Computed values

monoclinic RaVF<sub>6</sub> [C2/m, no. 12] / r²SCAN+U shifted to the HSE06 gap / refractive index n (λ → ∞) 1.60 / clamped-ion dielectric permittivity ε(∞) 2.58 / refractive index n (λ = 589 nm) 1.62 / long-wavelength birefringence 0.032 / birefringence at 589 nm 0.034 / Abbe no. 48
tetragonal Zn<sub>2</sub>SnSiAs<sub>4</sub> [I-42m, no. 121] / r²SCAN shifted to the HSE06 gap / refractive index n (λ → ∞) 3.43 / clamped-ion dielectric permittivity ε(∞) 11.7 / refractive index n (λ = 589 nm) 3.67 / long-wavelength birefringence 0.023 / birefringence at 589 nm 0.416 / direct absorption onset at α = 1 μm⁻¹ 0.86 eV
C6H12O6 [P-1] / r²SCAN+rVV10 shifted to the HSE06 gap / refractive index n (λ → ∞) 1.58 / clamped-ion dielectric permittivity ε(∞) 2.50 / refractive index n (λ = 589 nm) 1.59 / long-wavelength birefringence 0.029 / birefringence at 589 nm 0.029 / Abbe no. 80
monoclinic Sr<sub>6</sub>AsN<sub>2</sub>Cl<sub>3</sub> [C2/m, no. 12] / r²SCAN+rVV10 shifted to the HSE06 gap / refractive index n (λ → ∞) 2.16 / clamped-ion dielectric permittivity ε(∞) 4.66 / refractive index n (λ = 589 nm) 2.33 / long-wavelength birefringence 0.029 / birefringence at 589 nm 0.063 / direct absorption onset at α = 1 μm⁻¹ 2.67 eV
monoclinic Cs<sub>2</sub>Li<sub>2</sub>PaS<sub>4</sub> [C2/m, no. 12] / r²SCAN+rVV10 shifted to the HSE06 gap / refractive index n (λ → ∞) 2.05 / clamped-ion dielectric permittivity ε(∞) 4.21 / refractive index n (λ = 589 nm) 2.14 / long-wavelength birefringence 0.068 / birefringence at 589 nm 0.110 / direct absorption onset at α = 1 μm⁻¹ 2.45 eV
trigonal LiBaScF<sub>6</sub> [P-31c, no. 163] / r²SCAN shifted to the HSE06 gap / refractive index n (λ → ∞) 1.46 / clamped-ion dielectric permittivity ε(∞) 2.12 / refractive index n (λ = 589 nm) 1.46 / long-wavelength birefringence 0.005 / birefringence at 589 nm 0.005 / Abbe no. 87
LaFe2SnO6 [P1] / r²SCAN+U shifted to the HSE06 gap / refractive index n (λ → ∞) 2.15 / clamped-ion dielectric permittivity ε(∞) 4.63 / refractive index n (λ = 589 nm) 2.24 / long-wavelength birefringence 0.074 / birefringence at 589 nm 0.085 / direct absorption onset at α = 1 μm⁻¹ 3.14 eV
Zr2Ni2GaSb [I-42d] / r²SCAN shifted to the HSE06 gap / refractive index n (λ → ∞) 4.51 / clamped-ion dielectric permittivity ε(∞) 20.3 / refractive index n (λ = 589 nm) 4.61 / long-wavelength birefringence 0.008 / birefringence at 589 nm 0.423 / direct absorption onset at α = 1 μm⁻¹ 0.84 eV
KTi(SO₄)₂·H₂O [P2₁/m] / r²SCAN+U shifted to the HSE06 gap / refractive index n (λ → ∞) 1.64 / clamped-ion dielectric permittivity ε(∞) 2.68 / refractive index n (λ = 589 nm) 1.65 / long-wavelength birefringence 0.039 / birefringence at 589 nm 0.041 / Abbe no. 48
YUF6 [Fm-3m] / r²SCAN+U shifted to the HSE06 gap / refractive index n (λ → ∞) 1.42 / clamped-ion dielectric permittivity ε(∞) 2.03 / refractive index n (λ = 589 nm) 1.45 / direct absorption onset at α = 1 μm⁻¹ 3.52 eV / calculated onset–gap separation (E<sub>onset</sub> − E<sub>gap</sub>) 1.32 eV / direct absorption onset at α = 10 μm⁻¹ 3.56 eV
rhombohedral Rb<sub>4</sub>Sr<sub>3</sub>UO<sub>8</sub> [R-3m, no. 166] / r²SCAN shifted to the HSE06 gap / refractive index n (λ → ∞) 1.81 / clamped-ion dielectric permittivity ε(∞) 3.27 / refractive index n (λ = 589 nm) 1.85 / long-wavelength birefringence 0.040 / birefringence at 589 nm 0.053 / direct absorption onset at α = 1 μm⁻¹ 2.77 eV
orthorhombic GeOCl<sub>2</sub> [Pnna, no. 52] / r²SCAN+rVV10 shifted to the HSE06 gap / refractive index n (λ → ∞) 1.64 / clamped-ion dielectric permittivity ε(∞) 2.70 / refractive index n (λ = 589 nm) 1.66 / long-wavelength birefringence 0.049 / birefringence at 589 nm 0.053 / Abbe no. 45
monoclinic molybdenum pentafluoride [C2/c, no. 15] / r²SCAN+U+rVV10 shifted to the HSE06 gap / refractive index n (λ → ∞) 1.76 / clamped-ion dielectric permittivity ε(∞) 3.08 / refractive index n (λ = 589 nm) 1.81 / long-wavelength birefringence 0.175 / birefringence at 589 nm 0.190 / direct absorption onset at α = 1 μm⁻¹ 2.15 eV
orthorhombic KBa<sub>2</sub>UO<sub>5</sub> [Immm, no. 71] / r²SCAN+U shifted to the HSE06 gap / refractive index n (λ → ∞) 1.89 / clamped-ion dielectric permittivity ε(∞) 3.57 / refractive index n (λ = 589 nm) 1.93 / long-wavelength birefringence 0.074 / birefringence at 589 nm 0.081 / Abbe no. 31
monoclinic BaVO<sub>2</sub>(PO<sub>4</sub>) [P2<sub>1</sub>/c, no. 14] / r²SCAN shifted to the HSE06 gap / refractive index n (λ → ∞) 1.90 / clamped-ion dielectric permittivity ε(∞) 3.60 / refractive index n (λ = 589 nm) 1.95 / long-wavelength birefringence 0.115 / birefringence at 589 nm 0.130 / Abbe no. 25
antiperovskite potassium auride oxide / r²SCAN+rVV10 shifted to the HSE06 gap / refractive index n (λ → ∞) 2.05 / clamped-ion dielectric permittivity ε(∞) 4.19 / refractive index n (λ = 589 nm) 2.16 / direct absorption onset at α = 1 μm⁻¹ 1.52 eV / calculated onset–gap separation (E<sub>onset</sub> − E<sub>gap</sub>) 0.07 eV / direct absorption onset at α = 10 μm⁻¹ 2.37 eV
orthorhombic Cd<sub>2</sub>OS [Cmc2<sub>1</sub>, no. 36] / r²SCAN shifted to the HSE06 gap / refractive index n (λ → ∞) 2.42 / clamped-ion dielectric permittivity ε(∞) 5.88 / refractive index n (λ = 589 nm) 2.54 / long-wavelength birefringence 0.061 / birefringence at 589 nm 0.200 / direct absorption onset at α = 1 μm⁻¹ 1.28 eV
tetragonal Rb<sub>2</sub>MnCl<sub>4</sub>F<sub>2</sub> [I4/mmm, no. 139] / r²SCAN+U+rVV10 shifted to the HSE06 gap / refractive index n (λ → ∞) 1.84 / clamped-ion dielectric permittivity ε(∞) 3.39 / refractive index n (λ = 589 nm) 1.99 / long-wavelength birefringence 0.257 / birefringence at 589 nm 0.425 / direct absorption onset at α = 1 μm⁻¹ 2.38 eV
Na4BeF6 [Cc] / r²SCAN shifted to the HSE06 gap / refractive index n (λ → ∞) 1.29 / clamped-ion dielectric permittivity ε(∞) 1.67 / refractive index n (λ = 589 nm) 1.30 / long-wavelength birefringence 0.002 / birefringence at 589 nm 0.002 / Abbe no. 100
orthorhombic KAg<sub>3</sub>O<sub>2</sub> [Ibam, no. 72] / r²SCAN shifted to the HSE06 gap / refractive index n (λ → ∞) 2.26 / clamped-ion dielectric permittivity ε(∞) 5.13 / refractive index n (λ = 589 nm) 2.42 / long-wavelength birefringence 0.088 / birefringence at 589 nm 0.125 / direct absorption onset at α = 1 μm⁻¹ 2.64 eV
triclinic MnCr<sub>2</sub>VO<sub>6</sub> [P1, no. 1] / r²SCAN+U shifted to the HSE06 gap / refractive index n (λ → ∞) 2.52 / clamped-ion dielectric permittivity ε(∞) 6.34 / refractive index n (λ = 589 nm) 3.13 / long-wavelength birefringence 0.169 / birefringence at 589 nm 0.351 / direct absorption onset at α = 1 μm⁻¹ 1.93 eV
triclinic YAg<sub>2</sub>GaS<sub>4</sub> [P1, no. 1] / r²SCAN shifted to the HSE06 gap / refractive index n (λ → ∞) 2.48 / clamped-ion dielectric permittivity ε(∞) 6.17 / refractive index n (λ = 589 nm) 2.67 / long-wavelength birefringence 0.081 / birefringence at 589 nm 0.126 / direct absorption onset at α = 1 μm⁻¹ 2.33 eV
monoclinic C<sub>8</sub>H<sub>10</sub>Cl<sub>2</sub>N<sub>6</sub>Zn [C2/c, no. 15] / r²SCAN+rVV10 shifted to the HSE06 gap / refractive index n (λ → ∞) 1.77 / clamped-ion dielectric permittivity ε(∞) 3.12 / refractive index n (λ = 589 nm) 1.81 / long-wavelength birefringence 0.294 / birefringence at 589 nm 0.323 / Abbe no. 24
rhombohedral Rb<sub>2</sub>Np<sub>3</sub>ZrO<sub>12</sub> [R-3m, no. 166] / r²SCAN shifted to the HSE06 gap / refractive index n (λ → ∞) 1.99 / clamped-ion dielectric permittivity ε(∞) 3.98 / refractive index n (λ = 589 nm) 2.06 / long-wavelength birefringence 0.007 / birefringence at 589 nm 0.020 / Abbe no. 21